We ran HSE06 on a (100) film of RuZn3 (about 7 Å thick, with Ag for the outermost Zn) and found that its magnetic moment is 0.28 μB per atom. When Fe4CoSb4 [I4/m] is calculated with SOGGA, the magnetic moment is 0.91 μB per atom.